Calculated properties

## TaPd2P2 in P-3m1
PET-OMat-S (machine-learned potential) results
lowest zone-centre optic mode frequency (negative when imaginary): 97.68 1/cm

## Cu<sub>2</sub>ZrP<sub>2</sub> (copper zirconium phosphide) in P-3m1, uniaxially strained by +4.5% along [0001]
GGA-PBEsol results
lowest zone-centre optic mode frequency (negative when imaginary): 111.5 1/cm

## NaTl<sub>2</sub>InBr<sub>4</sub> (sodium thallium indium bromide) in P2/m
GGA-PBEsol results
lowest zone-centre optic mode frequency (negative when imaginary): 21.65 1/cm

## alpha-V<sub>2</sub>O<sub>5</sub> in Pmmn, uniaxial ε_[010] = +4.5%, ε<sub>⊥</sub> = 0
r²SCAN results
lowest zone-centre optic mode frequency (negative when imaginary): 73.06 1/cm

## Al<sub>3</sub>Ga<sub>2</sub>PAs<sub>4</sub> in Imm2, P = 1 GPa
PET-OMAD-S (machine-learned potential) results
lowest zone-centre optic mode frequency (negative when imaginary): 61.55 1/cm

## Ca<sub>2</sub>PtAuP<sub>2</sub> (calcium platinum gold phosphide) in P-6m2, under biaxial strain of +3% in the (001) plane
GGA-PBEsol results
lowest zone-centre optic mode frequency (negative when imaginary): 46.44 1/cm

## intermetallic Y<sub>6</sub>Pd<sub>2</sub>LiZn<sub>3</sub> in I4mm, in the unit cell of Y<sub>6</sub>Pd<sub>2</sub>LiAg<sub>3</sub>
GGA-PBEsol results
lowest zone-centre optic mode frequency (negative when imaginary): 45.42 1/cm

## intermetallic TaMo<sub>3</sub>Ni<sub>2</sub> in Fmm2
EAM (force field) results
lowest zone-centre optic mode frequency (negative when imaginary): 118.3 1/cm

## Be<sub>3</sub>Zn<sub>2</sub>Se<sub>5</sub> (beryllium zinc selenide) in R3m
MACE-MPA-0+D3(BJ) (machine-learned potential) results
lowest zone-centre optic mode frequency (negative when imaginary): 40.64 1/cm

## MgZnGe2As4 in Pc
PET-OMat-S (machine-learned potential) results
lowest zone-centre optic mode frequency (negative when imaginary): 48.02 1/cm

## CdSnTeO<sub>6</sub> in P312, in the unit cell of CdGeTeO<sub>6</sub>
GGA-PBEsol results
lowest zone-centre optic mode frequency (negative when imaginary): 91.53 1/cm

## Sn2Au4SbBi in I4/mmm
PET-MAD-S 1.6 (machine-learned potential) results
lowest zone-centre optic mode frequency (negative when imaginary): 33.20 1/cm